First-principles data

compound	space group	theory	incompressibility [GPa]
tetragonal ReZnSiO₂N₂	P4̄m2	DFT-r2SCAN	245
monoclinic BeCd₂Te₃	P2₁/c	r2SCAN+rVV10	41
tetragonal Ru₂VSc	P4/mmm	DFT-r2SCAN	202
orthorhombic Bi₄GaTa₁₃Cs	Pmmm	DFT-r2SCAN	59